DFT results

- SnO(001) with an amorphous Al2O3 overlayer, mean line of the regular Sn atoms inside the SnO in a stack: HSE06 ΔSCF on HSE06+D3(BJ) geometries (remark: one small model of the interface) Sn 3d5/2 BE referenced to the SnO VBM (calibrated to a single experimental peak) 486.42 eV
- gas-phase addition of SiH4 to WOCl4 to form W(SiH3)(OH)Cl4: PBE0-D3(BJ)//ωB97X-D3(BJ) (remark: not checked against measurements) singlet TS enthalpy relative to isolated reactants (T = 298 K) 182.3 kJ mol⁻¹
- reaction intermediate of MoO2F2 + AlI3 → MoO2FI + AlFI2 (ligand exchange, gas phase), 2S+1 = 1, both reactant-side and product-side bonds present: ωB97X-D3(BJ) entropy difference ΔS vs. free reactants (298 K, 1 bar) -163.8 J/(mol K), net charge of the first reactant fragment from Hirshfeld population analysis -0.09 e
- product complex of the gas-phase silylation Cu(Me-amd) + Si2H6 → Cu(SiH3) + SiH3N(C(CH3)(NCH3))(CH3), singlet; Me-amd: N,N'-dimethylacetamidinate: PBE0-D3(BJ)//ωB97X-D3(BJ) (remark: not checked against measurements) relative enthalpy ΔH at 298 K (isolated reactants taken as zero) -184.1 kJ mol⁻¹
- interstitial oxygen impurity at the Σ9 (114)[1-10] symmetric tilt grain boundary in body-centred cubic tungsten, 34-site bicrystal, 4.5 Å wide at its narrowest, GBs every 13 Å, one O atom per 0.21 nm² of GB, strained along the GB normal at 0 K with lateral lattice constants fixed, ε = 0 at the pristine bicrystal length, positive = tensile: DFT-PBEsol normal stress under 0% tensile strain -6.9 GPa, normal stress under 3% tensile strain 7.0 GPa, normal stress under 6% tensile strain 18.0 GPa, normal stress under 9% tensile strain 23.0 GPa, normal stress under 12% tensile strain 27.3 GPa, normal stress under 15% tensile strain 29.5 GPa
- gas-phase reaction e + C6HF5 → C6F5 + H⁺ + 2e, parent molecule: pentafluorobenzene: B2GP-PLYP-D3(BJ)//ωB97X-D3(BJ) (remark: this method's mean absolute error is over its lab check's limit) thermochemical threshold at 0 K 18.64 eV
- 4H-carborundum, N–O complex (N_C–O_C), 4H host, one h and one k site of the C sublattice, 0 charge state, spin-1/2, near-Cs symmetry: DD-PBE0 on HSE06 geometries (remark: this charge is never the stable one) net spin magnetization summed over all C sites 0.17 electrons, net spin magnetization summed over all N sites 0.08 electrons, net spin magnetization summed over all O sites 0.09 electrons, net spin magnetization summed over all Si sites 0.67 electrons
- SiOCH, modeled as methylated amorphous SiO2 with 2.8 Si-CH3 and 1.4 OH per nm², pyrrole adsorbed, lateral cell area: 1.45 nm²: transition-state theory on optB88-vdW//r2SCAN+rVV10 (remark: not checked against measurements; one patch of a glass that a learned potential made; the slab may have a lower form) Arrhenius activation energy Ea,des for desorption of the intact molecule, T = 250 °C 0.69 eV, lg(k_des/s⁻¹), molecular desorption, T = 150 °C 7.9, lg(k_des/s⁻¹), molecular desorption, T = 250 °C 9.5, lg(k_des/s⁻¹), molecular desorption, T = 350 °C 10.5, lg(k_des/s⁻¹), molecular desorption, T = 450 °C 11.3
- InGaZnO4 quenched into the amorphous state at 270 K ps⁻¹, Zn atom (neighbours O at 1.96, 2.10, 2.17 and 2.19 Å; H at 1.65 Å; nearest metal Ga at 2.84 Å; 1.65 Å from the defect) at interstitial H (charge -1; as H on metal; nearest metals Zn at 1.6 Å, In at 1.9 Å, Zn at 2.9 Å, In at 3.1 Å and Ga at 3.2 Å): DFT-r2SCAN (remark: not checked against measurements; a learned potential made the glass; usually not the lowest form at this charge; without the cell's charged background, about 0.2 eV higher per unit of positive charge; with the core hole its sign may differ) initial-state Zn 1s binding energy relative to the average for zinc in the defect-free film 0.51 eV, initial-state Zn 1s core-level shift (CLS) from the same atom's binding energy in the pristine structure 0.11 eV
- gas-phase dissociative ionization e⁻ + Hdmamp → dmamp + H⁺ + 2 e⁻, parent molecule: 1-dimethylamino-2-methyl-2-propanol, dmamp: 1-dimethylamino-2-methyl-2-propoxyl radical: ωB97M-V//ωB97X-D3(BJ) thermochemical threshold at 0 K 17.91 eV
- gaseous TiCl(NH3)⁺, triplet, cation of: amminechlorotitanium: B2GP-PLYP-D3(BJ)//ωB97X-D3(BJ) (remark: the singlet is spin-contaminated, so the true gap is probably about twice this) ΔE_elec(singlet − triplet) 0.43 eV
- tantalum disilicide (10-10) surface (P6_422, No. 181), outer planes as cut: Ta/Si2/Si/Ta2 at depths of 0.0/0.7/1.3/2.1 Å: optB88-vdW//rev-vdW-DF2 (remark: not checked against measurements) γ_surf (at mid-range chemical potentials) 2.52 J/m^2
- amorphous In-Zn oxide (In:Zn = 1:1), Zn atom (bonded to 4 O; 3.94 Å from the defect) at an O vacancy (charge +2; the missing O was bonded to 3 In and 1 Zn; nearest metals Zn at 2.1 Å, In at 2.2 Å, In at 2.5 Å, In at 2.7 Å and Zn at 3.4 Å): LAK on r2SCAN geometries (remark: such values missed their lab check; a learned potential made the glass) ⁶⁷Zn quadrupole coupling constant (C_Q) -7.5 MHz
- clean Pt(111) surface, reaction Mo(NtBu)2(NMe2)2 → Mo(NtBu)2(NMe2)* + NMe2* (Mo(NtBu)2(NMe2)2 = bis(tert-butylimido)bis(dimethylamido)molybdenum), surface cell area 1.07 nm², p = 10 Pa: transition-state theory on r2SCAN+rVV10 (remark: this method missed its lab check on sticking probabilities; its electronic state is in doubt; the saddle may be that of another motion) log10 of the prefactor of the reaction from the adsorbed state in s⁻¹ at 250 °C 13.1, log10 of the first-order rate constant for reaction of the adsorbed species, in s⁻¹, at 250 °C 9.6
- a-GaZnO (Ga:Zn = 5:1), Ga atom (bonded to 4 O; 3.26 Å from the defect) at interstitial H (charge -1; as a hydroxyl; nearest metals Ga at 2.6 Å, Zn at 2.7 Å, Ga at 3.1 Å, Ga at 3.2 Å and Ga at 3.3 Å): HSE06 on r2SCAN geometries (remark: such values missed their lab check; a learned potential made the glass; metals trap two of the electrons, and in HSE06 such forms are almost never as stable as charge +1; includes a lasting rearrangement of the glass) gallium-71 quadrupolar coupling C_Q 15.0 MHz
- the second intermediate in the aqueous cleavage of the Ge-Si bond of Ge(SiH3)(OH)2-SiH3 (a cluster model of SiGe) by F⁻ with NH4⁺, 3 further explicit waters, etchant at 1 mol/L, its parts already together, associative path; at this point: with the bond broken and a new group on the center: B3LYP-D4/C-PCM r(Ge–Si_leaving) 4.165 angstrom, Ge–F distance to the incoming group 1.796 angstrom, angle between the newly bound group and the leaving group at the reaction center 123 °